GFN1-xTB (tight binding) predicts that an ultrathin sheet of TiSSe (in-plane uniaxial ε = +4%, ⊥ shortest lattice translation) has a lowest optical phonon at the zone centre (negative if imaginary) of 143.8 cm⁻¹.
SevenNet-0+D3(BJ) (machine-learned potential) predicts that Pb2SnTiO6 [#123] has a lowest optical phonon at the zone centre (negative if imaginary) of -185.3 cm⁻¹.
PET-OMat-S+D3(BJ) (machine-learned potential) gives ordered Cd0.2Mg0.4Zn0.4Se0.2Te0.8 [#8] a lowest optical phonon at the zone centre (negative if imaginary) of 18.76 cm⁻¹.
MACE-MPA-0 (machine-learned potential) gives VMnFeIn [#216] a lowest optical phonon at the zone centre (negative if imaginary) of 168.1 cm⁻¹.
PET-OMat-S (machine-learned potential) gives AgCu2Sb4 [#166] a lowest optical phonon at the zone centre (negative if imaginary) of 41.35 cm⁻¹.
PET-OMat-S (machine-learned potential) gives Cr4MgGa [P4/nmm] (remark: not the ground state) a lowest optical phonon at the zone centre (negative if imaginary) of 54.28 cm⁻¹.
r²SCAN predicts that Pt7Pd2 [#189] has a lowest optical phonon at the zone centre (negative if imaginary) of -63.32 cm⁻¹.
HSE predicts that CoPtAgCu [#25] has a lowest optical phonon at the zone centre (negative if imaginary) of 68.14 cm⁻¹.
SevenNet-l3i5 (machine-learned potential) gives Pb4CdSeTe4 [I4/mmm] a lowest optical phonon at the zone centre (negative if imaginary) of -77.40 cm⁻¹.
PET-OMat-S (machine-learned potential) gives ordered Ga2.5Al0.5N2As [#8] a lowest optical phonon at the zone centre (negative if imaginary) of 68.62 cm⁻¹.
PET-MAD-S 1.6 (machine-learned potential) gives Lu3Se2S [Immm] a lowest optical phonon at the zone centre (negative if imaginary) of 56.39 cm⁻¹.
MACE-MPA-0 (machine-learned potential) gives MgCuHfO4 [Imma] a lowest optical phonon at the zone centre (negative if imaginary) of 59.90 cm⁻¹.
SevenNet-l3i5 (machine-learned potential) predicts that Y8Fe [P-62m] has a lowest optical phonon at the zone centre (negative if imaginary) of 31.42 cm⁻¹.
PET-OMat-S (machine-learned potential) predicts that ordered BeSn0.5Si0.5P0.5As1.5 [#1] has a lowest optical phonon at the zone centre (negative if imaginary) of 100.6 cm⁻¹.
GGA-PBEsol gives Nb3VCo2Si4 [#5] a lowest optical phonon at the zone centre (negative if imaginary) of 116.7 cm⁻¹.
GGA-PBEsol predicts that FePd3Ni2 [#65] has a lowest optical phonon at the zone centre (negative if imaginary) of 133.9 cm⁻¹.
HSE predicts that AlBN2 [#160] has a lowest optical phonon at the zone centre (negative if imaginary) of 317.9 cm⁻¹.
PET-OMAD-S (machine-learned potential) gives Li2ScGaSe2Te2 [#1] a lowest optical phonon at the zone centre (negative if imaginary) of 34.41 cm⁻¹.
PET-OMAD-S (machine-learned potential) predicts that Zr5NbC5 [#12] has a lowest optical phonon at the zone centre (negative if imaginary) of 157.9 cm⁻¹.
MACE-MPA-0 (machine-learned potential) gives K2LiCuPbO4 [#8] a lowest optical phonon at the zone centre (negative if imaginary) of 49.85 cm⁻¹.
PET-MAD-S 1.6 (machine-learned potential) predicts that Mg2Cd5Te7 [#160] has a lowest optical phonon at the zone centre (negative if imaginary) of 14.57 cm⁻¹.
PET-OMat-S+D3(BJ) (machine-learned potential) predicts that TiZr2S5Se [#8] has a lowest optical phonon at the zone centre (negative if imaginary) of -32.48 cm⁻¹.
MACE-MPA-0 (machine-learned potential) predicts that RuPtCuAl6 [#99] has a lowest optical phonon at the zone centre (negative if imaginary) of 76.64 cm⁻¹.
r²SCAN gives Cu2TiF6 [#162] a lowest optical phonon at the zone centre (negative if imaginary) of 80.36 cm⁻¹.